DFT results

| Crystal | Space group | System | Method | Remark | Result | measured |
|---|---|---|---|---|---|---|
| tetragonal TlS | I4/mcm | (101) surface, 10.2 Å film | SCAN | - | computed minimum vertical band gap 1.468 eV | bulk TlS (α-NaFeO2 type, R-3m): optical gap 1.0 eV (normal conditions, approximate, optical absorption) |
| PdNi4 | - | (100) film, about 7 Å thick ({211} on the underlying cubic axes) | WC | - | vacuum work function 4.9 eV | - |
| Hf1 S1 Te3 W1 | Cm, No. 8 | - | rVV10 | doubtful: the cell and its end members may not have kept one structure | excess enthalpy over a mechanical mixture of Cm WHfTe4 and Cm WHfS4 23.50 meV/atom | - |
| As3 Mg4 | I-43d, No. 220 | Ag at the Mg position (Ag_Mg), substitution level 1/16 | r2SCAN | - | ΔE_sub 0.7 eV | - |
| Ce1 Pd1 Sb1(11-20) slab | P63/mmc, No. 194 | slab thickness = 6.8 Å | PBEsol | - | vacuum work function 3.6 eV | - |
| As1 Ga1 In1 Sb1 | P2221, No. 17 | neutral vacant As site (Vac_As), 32-atom supercell, referenced to the pure elements | r2SCAN | - | formation energy 2.7 eV | - |
| C4 Ge1 Si3 Sn2 | Imm2, No. 44 | - | r²SCAN+SOC | - | electronic density of states near the Fermi level (within about 0.2 eV) 0.213 states/eV per atom | - |
| BaAu2GeTe4 | I222 | (010) surface, 15.9 Å film | optPBE-vdW | - | ionisation energy 5.5 eV | - |